Simulation summary

We ran r2SCAN+rVV10 on a Hf atom (in C3H8HfN; bonded to N, and to 4 O of the surface) of the adsorbed product of the step O-H* + (O)2Hf(NEtMe)2* → (O)3Hf(NEtMe)* + HNEtMe (earlier: Hf(NEtMe)4 binds at O-H and loses NEtMe as HNEtMe, then the grafted group loses NEtMe as HNEtMe to another O-H) on monoclinic HfO2(001) hydroxylated to 7.6 bridged OH groups/nm² (coverage 0.95 per nm²) (remark: the product may have lower forms) and found that its bond distance R(Hf–N) is 2.03 Å, its minimum adsorbate–substrate bond length d(Hf–O) is 2.00 Å, its longest Hf–O(surf) bond length is 2.09 Å and its height z (z = 0 at the top heavy atom of the adsorbate-free surface) is 0.8 Å.